Calculated properties

Compound	Symmetry	System	experimental value	Functional	Vacuum work function [eV]
tetragonal Re2B	I4/mcm	(112) face	-	DFT-PBE	4.65
tetragonal chromium disilicide	I4/mmm	(103) face, ISPIN = 1	CrSi2 (C40, P6222): work function = 3.9 eV	DFT-PBE	4.56
cubic InPt4La	F-43m	(110) face	-	r2SCAN+rVV10	4.07
orthorhombic Pt2LuBa	Pmmn	(001) face	-	DFT-r2SCAN	1.65
orthorhombic CuBa2Si	Pmmn	(001) face	-	DFT-r2SCAN	2.19
PdAl12	Cmmm	(061) surface	-	DFT-r2SCAN	4.20
tetragonal ZnIr2B2	I4/mmm	(101) face	-	DFT-PBE	4.69
monoclinic AgPtBa2	P21/m	(101) face	-	DFT-r2SCAN	2.45
tetragonal GaIr2B2	I4/mmm	(101) face	-	DFT-PBE	4.57
tetragonal PtNiGe	P4/nmm	(001) face, ISPIN = 1	-	DFT-r2SCAN	4.65
hexagonal RhCa2Si3	P6/mmm	(10-11) face	-	DFT-r2SCAN	3.06
cubic Be2PtIr	Fm-3m	(110) face	-	DFT-PBE	5.11
cubic In3Lu	Pm-3m	(111) face	-	DFT-PBE	3.95
HgPo	Fm-3m	(100) surface	-	r2SCAN+rVV10	4.79
RhPb2	I4/mcm	(110) surface	-	r2SCAN+rVV10	4.10
tetragonal OsBaSi	P4/nmm	(001) face	-	DFT-PBE	2.11